Simulation summary

MgAl2B6 in P6/mmm, (10-10) slab, 18.2 Å film
functional: WC
D(E) averaged from about 0.2 eV below to about 0.2 eV above E_F: 0.142 states/eV per atom

Y2CuAl3 in Cm, (0 1 0) slab, 6.6 Å film
functional: r2SCAN+SOC
D(E) averaged from about 0.2 eV below to about 0.2 eV above E_F: 0.583 states/eV per atom

Sc3Si in Pnma, (1 1 0) slab, 8.2 Å film
functional: LDA (VWN)
D(E) averaged from about 0.2 eV below to about 0.2 eV above E_F: 1.481 states/eV per atom

MgScCu2, film with its surfaces parallel to the (10-10) planes, about 11 Å thick (on the ordered crystal's own axes), with Ag for the outermost Cu
functional: HISS+SOC
D(E) averaged from about 0.2 eV below to about 0.2 eV above E_F: 0.484 states/eV per atom

SrZnSn2 in P2_1/m
functional: hybrid DFT (HSE06)
D(E) averaged from about 0.2 eV below to about 0.2 eV above E_F: 0.201 states/eV per atom

ordered Mg0.8Zn0.2In in P4/mmm
functional: DFT (LDA)
D(E) averaged from about 0.2 eV below to about 0.2 eV above E_F: 0.368 states/eV per atom

YScIrZn in F-43m, (1 1 0) slab, 7.1 Å film
functional: r2SCAN+SOC
D(E) averaged from about 0.2 eV below to about 0.2 eV above E_F: 0.695 states/eV per atom

SrRuSb2 in P4/nmm, (1 0 0) slab, 8.7 Å film
functional: DFT-PBEsol
D(E) averaged from about 0.2 eV below to about 0.2 eV above E_F: 0.977 states/eV per atom